{"formula": "W3Hf2Ti3Si8", "sg": "Pmm2", "xc": "GGA-PBEsol", "mean density of states in a window of roughly ±0.4 eV centred on E_F [states/eV per atom]": 0.529}
{"formula": "Nb2Ti4C3N3", "sg": "Pm", "case": "(001) plane strained biaxially by +0.8%", "xc": "GGA-PBEsol", "volume [Å3/atom]": 10}
{"formula": "AsFeO3", "sg": "R3m", "xc": "GGA-PBE", "computed energy band gap [eV]": 0.9}
{"formula": "Ir2Fe2Li5O10", "sg": "C2", "xc": "r²SCAN", "maximum site-projected spin moment [Bohr magnetons]": 4.020}
{"formula": "MgInAlO4", "sg": "R3m", "xc": "PBEsol+D3(BJ)", "hole effective mass (harmonic mean over directions) [mₑ]": 2.566}
{"formula": "TaAlPb2O6", "sg": "P4/mmm", "xc": "PBE0@PBE", "computed energy band gap [eV]": 3.5}
{"formula": "Ga3AlN4", "sg": "P3m1", "xc": "GGA-PBEsol", "remark": "without LO-TO splitting", "highest phonon wavenumber at q = 0 (without LO–TO splitting) [cm^-1]": 757}
{"formula": "ordered EuS0.5Se0.5", "sg": "R-3m", "xc": "GGA-PBEsol", "average electron speed at the Fermi level [10⁵ m/s]": 1.526, "maximum site-projected spin moment [Bohr magnetons]": 6.718}